Computed values

RPBE//rev-vdW-DF2 predicts that the reaction HCOOH* + Cl* → HCOO* + HCl* on Mo(111) (remark: freeing the products takes more than this barrier; no saddle, and the path may rise further; a reactant or product has no intact minimum) has an activation energy along the proposed path, from separately adsorbed reactants of 1.07 eV. rev-vdW-DF2 predicts that the surface reaction MoNI3(ads) + H(ads) → MoNI2(ads) + HI(ads) on Mo/N-terminated β-Mo2N(001) (remark: this method missed its lab check; the program warned about an electronic state; the barrier may be far too high, as the path may not begin at the reactant's lowest pose; no saddle, and the path may rise further) has an activation energy along the proposed path, from separately adsorbed reactants of 3.03 eV. r2SCAN+rVV10//rev-vdW-DF2 predicts that formation of adsorbed HI from ScI* and H*, leaving Sc*, on Al/Sc-terminated Al3Sc(111) (remark: the same calculation in rev-vdW-DF2 missed its lab check; no saddle, and the path may rise further; the top lies below the separated reactants or products) has an activation energy along the proposed path, from separately adsorbed reactants of 2.74 eV. optB88-vdW//rev-vdW-DF2 predicts that the Ta(CH3)3Cl2 + AlI3 → Ta(CH3)3Cl + AlClI3 reaction with all species adsorbed on Al-terminated Al3Ta(110) (remark: the same calculation in rev-vdW-DF2 missed its lab check; an adsorbed state has a lower form, perhaps behind a barrier; no saddle was found on the path; further bonds break past the saddle) has an activation energy along the proposed path, from separately adsorbed reactants of 0.63 eV. RPBE//rev-vdW-DF2 predicts that the reaction CuI* + Zn* → ZnI* + Cu* on Cu(111) (remark: no saddle, and the path may rise further) has an activation energy along the proposed path, from separately adsorbed reactants of 0.17 eV. optB88-vdW//rev-vdW-DF2 gives AlCl* + H* → Al* + HCl* on the Ru(0001) surface (remark: the same calculation in rev-vdW-DF2 missed its lab check; no saddle was found on the path) an activation energy along the proposed path, from separately adsorbed reactants of 2.17 eV. RPBE//rev-vdW-DF2 gives the reaction Al(CH3CH(CH2)CH3)2* + Co(tmeda)Cl2* → Al(CH3CH(CH2)CH3)2Cl* + Co(tmeda)Cl* on Al/Co-terminated CoAl(110) (tmeda: tetramethylethylenediamine) (remark: may include the slab's own magnetism; close to its periodic image, so may depend on the cell's size; no saddle, as the path falls straight to the products; the top lies below the separated reactants or products) an activation energy along the proposed path, from separately adsorbed reactants of -0.03 eV. optB88-vdW//rev-vdW-DF2 gives the reaction Ta(NH2)Br* + H* → Ta(NH2)* + HBr* on N-terminated ε-TaN(10-11) (remark: the same calculation in rev-vdW-DF2 missed its lab check; probably too high; no saddle, and the path may rise further) an activation energy along the proposed path, from separately adsorbed reactants of 3.38 eV. RPBE//rev-vdW-DF2 gives the reaction Co(EtCp)2* + O* → Co(cyclo[C(CHCH3)CHCHCHCH])(EtCp)* + OH* on Co(0001) (remark: no saddle, and the path may rise further; the top lies below the separated reactants or products) an activation energy along the proposed path, from separately adsorbed reactants of 1.05 eV. optB88-vdW//rev-vdW-DF2 predicts that adsorbed HI + adsorbed F → adsorbed HF + adsorbed I over Rh(111) (remark: the same calculation in rev-vdW-DF2 missed its lab check; no saddle, as the path falls straight to the products; the top lies below the separated reactants or products) has an activation energy along the proposed path, from separately adsorbed reactants of -0.06 eV. RPBE//rev-vdW-DF2 predicts that the reaction TiI* + H* → Ti* + HI* on N/Ti-terminated TiN(100) (remark: no saddle, and the path may rise further; the top lies below the separated reactants or products) has an activation energy along the proposed path, from separately adsorbed reactants of 2.08 eV. rev-vdW-DF2 gives the step in which adsorbed AlH3 and adsorbed RhCl3 react to give adsorbed AlH3Cl and adsorbed RhCl2 on Al/Rh-terminated RhAl(110) (remark: this method missed its lab check; no saddle, as the path falls straight to the products; the top lies below the separated reactants or products) an activation energy along the proposed path, from separately adsorbed reactants of -0.03 eV.